DFT results

Formula, Symmetry, System, Method, Remark, Result
Tl3VSe4, I-43m, -, MACE-MPA-0 (machine-learned potential), -, V/N 30 Å³ per atom
delafossite CuInO₂ (101̄0) surface, "R3̄m, No. 166", film thickness 3.9 Å, revPBE+D3(BJ), -, work function 5.5 eV
Pb₃SnO₄, "Pm, No. 6", -, vdW-DF-C09, doubtful: it includes the strain energy of another functional's geometry, E_f -1.3 eV per atom
HfNbO4, P-4m2, "La substituting for Hf, 1 in 4", DFT-PBE, -, DOS within ~0.4 eV of E_F 0.225 states/eV per atom
Te₂GeO₆ (010) surface, "P2₁/c, No. 14", film thickness 10.3 Å, HSE06@PBE, -, calculated min. direct gap 3.994 eV
BiSbSeTe2, R3m, "sheet, 2 layers", PET-OMAD-S+D3(BJ) (machine-learned potential), -, cleavage energy 0.8 J/m^2
hexagonal diamond Sn, P63/mmc, "(0001) surface, 7.6 Å film, hydrogen-capped", rSCAN, -, ionisation energy 4.8 eV
VO2, Pnma, "(010) surface, 7.6 Å film", DFT-PBEsol, -, average nearest-neighbor distance 1.757 Å; vertical distance between the film's topmost and bottommost nuclei 5.962 Å; minimum atomic pair distance r_min 1.732 Å
TaMo₅ (010) surface, "Cmmm, No. 65", film thickness 20.2 Å, DFT-PBE, doubtful, DOS within ~0.2 eV of E_F 0.699 states/eV per atom
Na₂AuSn, "F4̄3m, No. 216", "neutral vacancy on the gold sublattice, supercell size: 32 atoms", DFT-PBEsol, -, DOS within ~0.4 eV of E_F 0.359 states/eV per atom
AuGa (001) surface, "Pnma, No. 62", film thickness 12.9 Å, DFT-PBE, -, γ_surf 0.8 J/m^2
CdI2-type HfS₂, -, "2D slab, 1 ML", r2SCAN+D3(BJ), -, electron effective mass 0.45 m_0